First-principles data

Q: What does HSE06 give for a silicon self-interstitial (Siᵢ) in quartz (SiO₂) in P3₂21, trigonal (N↑ − N↓ equivalent to 0 μB at q = +2 and 1 μB at q = +1, higher-lying local minimum at q = +2)?
A: The mass-weighted displacement ΔQ between the charge states (+2/+1) is 7.72 amu^½ Å and the largest displacement of an atom between the charge states (+2/+1) is 0.80 Å.

Q: What does HSE06 give for an interstitial beryllium atom (Beᵢ) in Si (net magnetization 0 μB (q = +2), 1 μB (q = +1))?
A: The mass-weighted displacement ΔQ between the charge states (+2/+1) is 3.81 amu^½ Å and the largest displacement of an atom between the charge states (+2/+1) is 1.18 Å.